DFT results

ZnBe3S3Te in R3m was studied in DFT (r2SCAN), where its formation energy per atom equals -0.90 eV/atom.
Ca2GeTe2F2 in P-4m2 was studied in DFT (r2SCAN), where its formation energy per atom equals -2.24 eV/atom.
Within DFT-LDA, ZrGeTe in P4/nmm (remark: doubtful: it includes the strain energy of another functional's geometry) is found to have a formation energy per atom of -0.89 eV/atom.
Within RPA@PBEsol, CrFeB2 in Amm2 (remark: doubtful: it includes the strain energy of another functional's geometry) is found to have a formation energy per atom of -0.38 eV/atom.
IrCoNb2Zr2Si4 in C222 was studied in hybrid DFT (HSE06) (remark: doubtful), where its formation energy per atom equals -0.59 eV/atom.
CuBaP in P-6m2 was studied in vdW-DF2, where its formation energy per atom equals -0.85 eV/atom.
Within OFR2, Sc4MoAl3 in I4/mmm is found to have a formation energy per atom of -0.38 eV/atom.
Al5RhRu4 in P4/m was studied in PET-OMAD-S (machine-learned potential), where its formation energy per atom equals -0.74 eV/atom.
Zn2SnBe2Te5 in Imm2 was studied in DFT (r2SCAN), where its formation energy per atom equals -0.36 eV/atom.
Al3BN2As2 in Cm was studied in rSCAN (remark: doubtful: it includes the strain energy of another functional's geometry), where its formation energy per atom equals -0.68 eV/atom.
Ca3STe2 in I4/mmm was studied in DFT-LDA, where its formation energy per atom equals -1.94 eV/atom.
In2Zn in I4/mcm was studied in hybrid DFT (HSE06), where its formation energy per atom equals 0.02 eV/atom.
Cs2TiCl4Br2 in C2/m was studied in DFT-LDA (remark: doubtful: it includes the strain energy of another functional's geometry), where its formation energy per atom equals -1.97 eV/atom.
Within DFT (r2SCAN), TaZr2HfN4 in P3m1 is found to have a formation energy per atom of -1.70 eV/atom.
Within DFT (r2SCAN), ordered Sn0.4Si0.6 in C2/m is found to have a formation energy per atom of 0.12 eV/atom.
AgW3 in Cmmm was studied in DFT-LDA, where its formation energy per atom equals 0.30 eV/atom.
Within hybrid DFT (HSE06), Cu2Ag2Sr3P4 in P-3m1 is found to have a formation energy per atom of -0.62 eV/atom.
Within DFT (r2SCAN), In2AgNi3Au2 in C222 is found to have a formation energy per atom of -0.01 eV/atom.
Within SCAN+rVV10, MoHfS4 in Pm is found to have a formation energy per atom of -1.18 eV/atom.
Within DFT-LDA, InScCO in P6_3mc is found to have a formation energy per atom of -1.24 eV/atom.
Within SG4, Ga4P2AsSb in P3m1 is found to have a formation energy per atom of -0.21 eV/atom.
MgCaAuAg in F-43m was studied in MS0, where its formation energy per atom equals -0.51 eV/atom.
GaZn3Zr2 in Pmm2 was studied in vdW-DF3-opt2 (remark: doubtful: it includes the strain energy of another functional's geometry), where its formation energy per atom equals -0.42 eV/atom.
V2HfC2 in R-3m was studied in RPA@r2SCAN, where its formation energy per atom equals -0.60 eV/atom.